crystal; symmetry; case; method; remark; result
Au4Mg3Y2(10-10); No. 164; 16.4 Å film; r²SCAN+D3(BJ); doubtful: the cells may differ in a second way, such as a distortion that only some of them made, so their differences needn't come from the stated change; surface formation energy 1.29 J/m²
AgCl3Cs; No. 139; neutral V_Cl (5-fold site), 40-atom cell, from the pure elements; DFT-PBEsol; doubtful; defect formation energy 0.68 eV
Pt3Sn(0001); No. 194; 4.6 Å film; DFT-r2SCAN; -; N(E) within ~0.2 eV of E_F 1.012 states/eV per atom
CdS2Se2Zn3(010); No. 8; 5.9 Å film; PET-OMat-S (machine-learned potential); -; surface formation energy 0.35 J/m²
Ge2O8TaY; No. 119; -; HSE06@PBE; -; calculated E_g 5.70 eV
RuV15; No. 221; neutral C_i, 32-atom cell, Ru-rich; DFT-HSE06; doubtful: it includes the strain energy of another functional's geometry; defect formation energy -1.54 eV
Ba2InO6W; No. 225; Ca_Ba, 1 in 8; DFT-r2SCAN; doubtful: the average over energy may be far from the value at the Fermi level itself, and can even change the other way; N(E) within ~0.4 eV of E_F 0.578 states/eV per atom
In3Te; P4/mmm; (110) surface, 5.6 Å film; DFT-r2SCAN; -; "average nearest-neighbour interatomic distance 3.252 angstrom; slab thickness d between the centres of the outermost atoms 3.386 angstrom; minimum nearest-neighbour distance 3.245 angstrom"